DFT results

InGaZnO4 in a low-density amorphous state at 5.24 g/cm³, O atom (bonded to 3 In and 1 Ga; 3.23 Å from the defect) at an O vacancy (charge 0; the missing O was bonded to 2 Ga and 1 Zn; nearest metals Zn at 1.5 Å, Ga at 1.5 Å, Ga at 2.6 Å, In at 3.3 Å and In at 3.8 Å) by r2SCAN (remark: not checked against measurements; a learned potential made the glass; includes a lasting rearrangement of the glass; with the core hole its sign may differ) → O 1s binding energy shift in the initial-state approximation, relative to the O mean in the pristine film -0.02 eV, ΔE_B(O 1s, initial state) with respect to the same site in the defect-free cell 0.01 eV